formula & symmetry & functional & remark & highest phonon wavenumber at q = 0 (without LO–TO splitting) [cm^-1] \\
\hline
PtIrNiCr & Pmmm & HISS & doubtful; without LO-TO splitting & 258 \\